Simulation summary

We ran r²SCAN on an O atom (bonded to 1 In and 3 Zn; 2.95 Å from the defect) at an O vacancy (charge +2; the missing O was bonded to 1 In, 1 Ga and 1 Zn; nearest metals Zn at 2.2 Å, In at 2.2 Å, Ga at 2.3 Å, Zn at 3.3 Å and In at 3.4 Å) in amorphous mixed oxide of indium, gallium and zinc in the atomic proportions 4:2:3 (remark: not checked against measurements; a learned potential made the glass; without the cell's charged background, about 0.2 eV higher per unit of positive charge; with the core hole its sign may differ) and found that its ΔE_B(O 1s, initial state) with respect to the pristine-film O average is -0.13 eV and its initial-state O 1s core-level shift (CLS) from the same atom's binding energy in the pristine structure is 0.02 eV.

When Nd-doped m-ZrO2 (P21/c), 12.5 cat% Nd, with 3.12% compensating O vacancies (σ = 0, single SQS configuration, Zr28Nd4O62) is calculated with HSE06 on r²SCAN+rVV10 geometries (remark: not checked against measurements; 4f levels left out), the calculated band-gap energy (counting any defect levels) is 5.11 eV.

We ran r²SCAN ΔSCF on a pair made of a native C interstitial and a native C interstitial (C_i–C_i) in 4H-SiC (4H polytype, charge +2, on the C site with 4 Si at 1.88 to 1.90 Å and the C site with 4 Si at 1.89 Å, atom: C with 2 C at 1.29 to 1.41 Å and 2 Si at 1.89 to 1.98 Å, part of the defect) (remark: such values missed their lab check) and found that its initial-state contribution to the C 1s core-level shift relative to the average over C sites in the perfect crystal is 2.78 eV.

We ran r²SCAN+rVV10 on rock-salt Al0.83Sc0.17N doped with 16.7 at.% In (cation basis) (σ = 0, single SQS configuration, Al32Sc8In8N48) (remark: this method missed its lab check) and found that its energy relative to the wurtzite phase is 308.0 meV per formula unit.

When NH2-covered Al/Ni-terminated NiAl(110) (slab cell with a surface area of 0.94 nm²) is calculated with optB88-vdW//rev-vdW-DF2 (remark: not checked against measurements), the average formation energy per adsorbate at a coverage of 1.1 nm⁻², relative to gas-phase NH3 and H2 is -0.53 eV, the average formation energy per adsorbate at a coverage of 4.3 nm⁻², relative to gas-phase NH3 and H2 is -0.46 eV, the average formation energy per adsorbate at a coverage of 6.4 nm⁻², relative to gas-phase NH3 and H2 is -0.43 eV and the average formation energy per adsorbate at a coverage of 8.5 nm⁻², relative to gas-phase NH3 and H2 is -0.43 eV.

When Ni_5 on clean tetragonal W2N(001) (β-Mo2N structure) (lowest-energy geometry found, no chemical reaction with the support) is calculated with PBEsol (remark: the same calculation in r2SCAN+rVV10 missed its lab check; rests on an intact structure that is metastable against reacting with the surface; the surface is metastable, as it has a lower form), the island binding energy per atom with respect to well-separated adatoms (> 0 if bound) is 0.03 eV, the adatom detachment energy (one atom, final state an isolated adatom) is 0.24 eV, the per-atom energy with the bulk metal as zero is 0.19 eV, the E_bind per atom, free-atom reference (positive = stable) is 5.27 eV and the fragmentation energy into adsorbed clusters of 3 and 2 atoms is 0.56 eV.

When Sb on Hf's site in HfSiO4 (I41/amd) (charge +1, atom: Hf with 8 O at 2.10 to 2.31 Å, 3.6 Å from the defect) is calculated with r²SCAN ΔSCF (remark: such values missed their lab check, which had only other elements; the frozen core may make Hf's shifts 10 to 20% too large), the Hf 4f core-level shift relative to the perfect crystal is 0.28 eV, the initial-state component of the hafnium 4f XPS chemical shift, referenced to the defect-free host is 0.28 eV and the ΔE_B(Hf 4f) due to final-state effects (vs. the pristine host) is 0.00 eV.

We ran PBEsol on a 2-atom Cu cluster on bare cubic TaN(100), distorted (lowest form found, unreacted with the surface) (remark: the same calculation in r2SCAN+rVV10 missed its lab check; a soft, vacancy-free slab, unlike the real crystal) and found that its island binding energy per atom with respect to well-separated adatoms (> 0 if bound) is 0.48 eV, its adatom detachment energy (one atom, final state an isolated adatom) is 0.96 eV, its per-atom energy with the bulk metal as zero is 1.21 eV and its E_bind per atom, free-atom reference (positive = stable) is 2.87 eV.

We ran CCSD(T)//ωB97X-D3(BJ) on the gas-phase dissociation ZrCp(OH) → Zr(OH) + Cp (remark: not checked against measurements) and found that its bond dissociation energy at 0 K is 4.54 eV.

When the reaction SiCl2(g) → SiCl2* (addition to dangling bonds; the Si atom bridges the two sites) at two neighbouring rebonded atoms at a step's foot (bare Si and bare Si) on otherwise H-covered Si(001)-2×1 with rebonded SB steps (4.73 nm² cell) is calculated with r²SCAN+rVV10 (remark: not checked against measurements), the overall reaction energy, from the separated reactants to the product is -3.27 eV.

When the reaction N-SiH2I* + NH2 → N-SiHI* + NH3 (hydrogen abstraction by a radical; following N-H* + SiH2I2 → N-SiH2I* + HI; the grafted Si is bonded to one NH of the surface) on β-Si3N4(0001) with 6.0 NH2 and 6.0 NH per nm² (1.50 nm² cell) is calculated with RPBE//r²SCAN+rVV10 (remark: not checked against measurements), the energy barrier relative to the adsorbed reactants is 0.02 eV, the barrier height measured from the separated reactants is -0.01 eV, the activation barrier for the reverse reaction, starting from the adsorbed products is 1.06 eV and the overall barrier E_b (biggest climb from any state to a downstream state, up to and including desorption) is 0.02 eV.

When an O atom (bonded to 2 In and 1 Zn; 3.81 Å from the defect) at interstitial H (charge +1; as a hydroxyl; nearest metals Ga at 2.5 Å, Ga at 2.6 Å, Zn at 2.6 Å, In at 2.7 Å and Ga at 2.9 Å) in low-density amorphous InGaZnO4 (5.24 g/cm³) is calculated with r²SCAN (remark: such values missed their lab check; a learned potential made the glass), the ¹⁷O C_Q is 4.12 MHz and the EFG asymmetry parameter η is 0.70.